Simulation summary

Task: estimate the r²SCAN+rVV10 result for BaSr2BN3 (P4/mmm).
Answer: heat of formation -1.07 eV/atom

Task: estimate the HSE06 result for Tl5Be3F11 (#156).
Answer: theoretical lowest direct bandgap 5.02 eV

Q: What does r²SCAN+U give for Cs7Na5Ce4F24 (#4) (remark: the magnetic order is undecided)?
A: The largest site-resolved magnetic moment is 0.93 Bohr magnetons and the magnetization is 0.06 T.

Q: What does HSE06 give for GaAlTe3 (Pcca)?
A: The theoretical lowest direct bandgap is 1.97 eV.